DFT results

formula & space group & system & method & result \\
\hline
Ca$_{5}$O$_{6}$Sr & #12 & temperature: 600, mass of: Sr, mass: 40.1 & Boltzmann equation in the hybrid HSE06, with Sr's mass set to 40.1 & average lattice thermal conductivity at 600 K from the Boltzmann transport equation (HSE06, mass of one element changed) 5.70 W m-1 K-1; largest principal value of the HSE06 BTE lattice thermal conductivity tensor at 600 K after mass substitution on one element 6.12 W m-1 K-1; lattice thermal conductivity along the least conductive direction at 600 K (BTE, HSE06, atomic mass of one element changed) 5.28 W m-1 K-1; phonon thermal conductivity anisotropy (highest/lowest direction) at 600 K from the Boltzmann equation in HSE06, with mass substitution on one element 1.16; average isotopically pure lattice thermal conductivity at 600 K (BTE, HSE06, atomic mass of one element changed) 5.72 W m-1 K-1; mean frequency-normalised phonon broadening at 600 K from HSE06 Boltzmann transport with one element's atomic mass artificially changed 4.84 % \\
triclinic La$_{2}$O$_{9}$W$_{2}$ & - & - & derived from first-order quasi-harmonic phonons in HSE06 (with r2SCAN's k-mesh correction) & thermoelastic relaxation strength at 300 K (HSE06) 4.61 parts per thousand \\
HfTiSe4 & P2/m & - & r2SCAN+rVV10 & ρ 6.34 g cm⁻³; E$_{compound}$ − E$_{competing}$ phases 15 meV per atom; E$_{coh}$ 5.14 eV per atom \\
Al$_{4}$Au$_{3}$Si$_{2}$Th$_{2}$(150) slab & #65 & - & DFT (r2SCAN) & surface energy γ 1.3 J m⁻² \\
O$_{6}$Sc$_{2}$W & #136 & - & DFT (r2SCAN) & maximum directional lattice thermal conductivity at 300 K from the Boltzmann transport equation with r2SCAN 10.42 W m-1 K-1 \\
CdGePo$_{4}$Tl$_{2}$ & #121 & - & hybrid DFT (HSE06) & calculated band gap 0.2 eV \\
BaS$_{4}$Sn$_{3}$(110) slab & #14 & - & r2SCAN+rVV10 & surface energy γ 0.4 J m⁻² \\
In$_{5}$La$_{3}$O$_{12}$ & #230 & - & r2SCAN0 & static relative permittivity 14 \\